First-principles data

DD-RSH-CAM run on orthorhombic Si2CN4 (Aea2, #41), cobalt at the silicon position (Co_Si) (remark: this charge state isn't settled) finished: Co–N nearest-neighbour bond length for charge -1 = 1.85 Å, Δr(Co) from the lattice site, q = -1 = 0.13 Å, Co–N nearest-neighbour bond length for charge -2 = 1.95 Å, Δr(Co) from the lattice site, q = -2 = 0.20 Å